Simulation summary

Crystal & Case & Functional & Remark & Result \\
\hline
near-interface V_O, monoclinic HfO$_{2}$(001) on amorphous SiO$_{2}$ & 1.5 Å into the monoclinic HfO2 from interface 1, total charge +2, reaction: H in the O vacancy + H on a nearby anion → the vacancy + H2 & r²SCAN & one path at one site in one model; not checked against measurements & E$_{a}$ (forward) 1.54 eV; reverse energy barrier 0.20 eV; energy difference between final and initial states, E$_{f}$ − E$_{i}$ 1.34 eV \\
a C dangling bond (backed by three Si) near the interface of SiO2 on the polar faces of 4H-SiC & 0.8 Å into the 4H-SiC from interface 2, the C face, (000-1), of 4H-SiC against SiO2, total charge 0, reaction: C• + H2 → C-H + H & LC-ωPBE & one path at one site in one model; the same calculation in HSE06 missed its lab check & E$_{a}$ (forward) 0.74 eV; reverse energy barrier 0.73 eV; energy difference between final and initial states, E$_{f}$ − E$_{i}$ 0.00 eV \\
an O vacancy near the interface of amorphous HfO2 on amorphous In3GaZn2O8 & 6.3 Å into the amorphous In3GaZn2O8 from interface 2, total charge 0, reaction: the O vacancy + H2 → 2 H on its cations & r²SCAN & one path at one site in one model; may include a change elsewhere in the stack; not checked against measurements & E$_{a}$ (forward) 0.67 eV; reverse energy barrier 1.02 eV; energy difference between final and initial states, E$_{f}$ − E$_{i}$ -0.35 eV \\
Si DB with Si_2O backbonding near the interface of HfO$_{2}$/SiO$_{2}$/Si(001) & 0.5 Å into the Si from interface 4, the lower (001) face of Si against SiO2, total charge 0, reaction: Si• + H2O → Si-OH + H & r²SCAN & one path at one site in one model; the released atom ends up bonded, not free; not checked against measurements & E$_{a}$ (forward) 1.41 eV; reverse energy barrier 1.59 eV; energy difference between final and initial states, E$_{f}$ − E$_{i}$ -0.18 eV \\
Si$_{2}$N$_{2}$O/Si(001) & Si dangling bond (backed by three Si, a centre of the Pb family) near the interface, 0.8 Å into the Si from interface 1, total charge 0, reaction: Si-H → H in one of that atom's back bonds & RPBE & one path at one site in one model; the same calculation in HSE06 missed its lab check & E$_{a}$ (forward) 1.62 eV \\
Ge dangling bond back-bonded to two Ge and one O near the Al$_{2}$O$_{3}$/Ge(001) interface & 0.3 Å into the Ge from interface 2, the lower (001) face of Ge against Al2O3, total charge 0, reaction: Ge-H → bare Ge + H in a nearby bond & r²SCAN & one path at one site in one model; not checked against measurements & E$_{a}$ (forward) 1.81 eV; reverse energy barrier 0.40 eV; energy difference between final and initial states, E$_{f}$ − E$_{i}$ 1.42 eV \\
vacant O site near the boundary between non-crystalline Al$_{2}$O$_{3}$ and non-crystalline InGa$_{3}$Zn$_{2}$O$_{8}$ & 4.9 Å into the amorphous InGa3Zn2O8 from interface 1, total charge 0, reaction: the O vacancy + H2 → 2 H on its cations & r²SCAN & one path at one site in one model; not checked against measurements & E$_{a}$ (forward) 0.81 eV; reverse energy barrier 1.05 eV; energy difference between final and initial states, E$_{f}$ − E$_{i}$ -0.24 eV \\
three-Ga-backed N dangling-bond trap near the Al$_2$SiO$_5$-on-GaN(0001) interface & 1.1 Å into the GaN from interface 2, the N face, (000-1), of GaN against Al2SiO5, total charge 0, reaction: N• + H2 → N-H + H & r²SCAN+rVV10 & one path at one site in one model; the start was held apart, and is no minimum; a doubtful saddle; no saddle lies above both ends; the released atom ends up bonded, not free; not checked against measurements & E$_{a}$ (forward) 0.00 eV \\
regular Si-N bond near the interface of Si3N4 on the polar faces of GaN & 1.1 Å into the amorphous Si3N4 from interface 2, the N face, (000-1), of GaN against Si3N4, total charge 0, reaction: Si-N + H2 → Si-H + H-N & HISS & one path at one site in one model; the bonds that change differ from those named; not checked against measurements & E$_{a}$ (forward) 2.35 eV; reverse energy barrier 2.49 eV; energy difference between final and initial states, E$_{f}$ − E$_{i}$ -0.14 eV \\
Si dangling bond back-bonded to three Si atoms near the Al$_{2}$O$_{3}$/Si(001) interface & 0.9 Å into the Si from interface 1, the upper (001) face of Si against Al2O3, total charge 0, reaction: Si• + NH3 → Si-NH2 + H & HSE06 & one path at one site in one model; the bonds that change differ from those named; the released atom ends up bonded, not free; not checked against measurements & E$_{a}$ (forward) 1.91 eV \\
vacant O site near the boundary between non-crystalline HfO$_{2}$ and non-crystalline InGaZn$_{4}$O$_{7}$ & 1.0 Å into the amorphous HfO2 from interface 1, total charge +1, reaction: H in the O vacancy → the vacancy + H on a nearby anion & HSE06 & one path at one site in one model; not checked against measurements & E$_{a}$ (forward) 1.28 eV; reverse energy barrier 0.08 eV; energy difference between final and initial states, E$_{f}$ − E$_{i}$ 1.20 eV \\
regular O site near the interface between amorphous InGaZnO$_{4}$ and amorphous SiO$_{2}$ on top of it & 4.2 Å into the amorphous InGaZnO4 from interface 1, total charge +1, reaction: O-H → H on another O, sought towards the channel's middle & HISS & one path at one site in one model; the reactants have a lower arrangement; not checked against measurements & E$_{a}$ (forward) 0.40 eV; energy difference between final and initial states, E$_{f}$ − E$_{i}$ -0.05 eV \\
a Ge dangling bond (backed by two Ge and one Si) near the interface of SiO2 on relaxed Si0.25Ge0.75(001) & 0.5 Å into the Si0.25Ge0.75 from interface 2, total charge 0, reaction: Ge• + H2 → Ge-H + H & HISS & one path at one site in one model; the released atom ends up bonded, not free; the reactants have a lower arrangement; the same calculation in HSE06 missed its lab check & E$_{a}$ (forward) 0.48 eV; energy difference between final and initial states, E$_{f}$ − E$_{i}$ -0.77 eV \\
SiO$_{2}$/Si(001) (model 4) & Si dangling bond (backed by three Si, a centre of the Pb family) near the interface, 1.3 Å into the Si from interface 1, total charge 0, reaction: Si• + H2 → Si-H + H & LC-ωPBE & one path at one site in one model; the released atom ends up bonded, not free; the same calculation in HSE06 missed its lab check & E$_{a}$ (forward) 0.88 eV; reverse energy barrier 0.59 eV; energy difference between final and initial states, E$_{f}$ − E$_{i}$ 0.29 eV \\
As dangling bond (backed by one Al, one Ga and one In) near the interface of Al$_{2}$O$_{3}$ on As-terminated In$_{0.5}$Ga$_{0.5}$As(001) & 1.1 Å into the In0.5Ga0.5As from interface 1, the upper As-terminated (001) face of In0.5Ga0.5As against Al2O3, total charge 0, reaction: As-H → bare As + H on a nearby anion & HSE06 & one path at one site in one model; not checked against measurements & E$_{a}$ (forward) 0.84 eV; reverse energy barrier 0.06 eV; energy difference between final and initial states, E$_{f}$ − E$_{i}$ 0.78 eV \\
threefold-coordinated Si atom with one dangling bond and three C neighbours, near the interface between Al$_{2}$O$_{3}$ and 4H-SiC(0001) & 0.8 Å into the 4H-SiC from interface 1, the Si face, (0001), of 4H-SiC against Al2O3, total charge 0, reaction: Si• + H2O → Si-OH + H & r²SCAN+rVV10 & one path at one site in one model; an end point may not be fully relaxed; more than one step, with one saddle converged; not checked against measurements & E$_{a}$ (forward) 0.25 eV \\